Simulation summary

| crystal | space group | case | method | remark | result |
|---|---|---|---|---|---|
| surface reaction CF<sub>2</sub>O_ads → CF<sub>2</sub>_ads + O_ads on single-crystal Ir(111) | - | - | rev-vdW-DF2 | - | O-C distance in the transition state (breaking bond) 2.07 Å; magnitude of the transition state's imaginary frequency (rigid slab) 376 cm-1; net Bader charge on the adsorbate in the transition state -0.73 e; zero-point correction to the forward barrier -0.04 eV |
| YPd2Si2 | I4/mmm | - | RPBE + Boltzmann transport | the same calculation in r2SCAN missed its lab check | electron mean free path at 295 K, as ρλ over the phonon-limited resistivity (along a) 6.70 nm; electron mean free path at 295 K, as ρλ over the phonon-limited resistivity (along c) 8.26 nm; current-weighted electron mean free path at 295 K (along a) 7.68 nm; current-weighted electron mean free path at 295 K (along c) 8.83 nm |
| clean Pt(111) | - | one impact of a neutral 6.8 eV Xe atom, polar angle of incidence 30°, impact parameters of 0.68 Å and 1.95 Å with respect to two first-layer Pt atoms, surface temperature 0 K, depth counted downward from the top host atom | r2SCAN molecular dynamics | one trajectory, not a mean | kinetic energy of the projectile (at 1.3 fs) 6.86 eV; kinetic energy of the projectile (at 24 fs) 6.91 eV; kinetic energy of the projectile (at 44.4 fs) 6.87 eV; kinetic energy of the projectile (at 65 fs) 6.46 eV; kinetic energy of the projectile (at 87.3 fs) 3.90 eV; kinetic energy of the projectile (at 98 fs) 1.58 eV |
| carbon adatom on CHC-precovered rhodium (111) (4.0 × 10¹⁴ CHC per cm²) | - | 1.01 nm² surface supercell | rev-vdW-DF2 | the surface itself rearranges; the layer rearranges into a lower form than its reference | net Bader charge on the adsorbate -0.37 e; work function change on adsorption -0.04 eV; highest harmonic wavenumber of the adsorbate 577 cm-1 |